Simulation summary

compound & system & method & remark & binding energy E$_b$ of the molybdenum 3d5/2 level with respect to the Fermi energy after calibration to one experimental line [eV] & binding energy offset of the molybdenum 3d5/2 photoemission peak from the substrate's own peak [eV] & initial-state part of BE(Mo 3d5/2) − BE(substrate Mo 3d5/2) [eV] & Mo 3d5/2 XPS shift due to final-state effects, measured from the substrate's own peak [eV] \\
\hline
Mo(110) (clean surface) & surface Mo atom (bonded to 10 Mo, and to 2 Cl and P of the adsorbate; 0.3 Å above the adsorbate-free surface's top heavy atom) beside reacted PCl3 (split into P (on Mo) and 3 × Cl (on Mo)), surface coverage 0.89 nm⁻² & r2SCAN ΔSCF on r2SCAN+rVV10 geometries & its lab check passed, but had no case like this; other products may be lower & 228.00 & 0.11 & 0.33 & -0.22 \\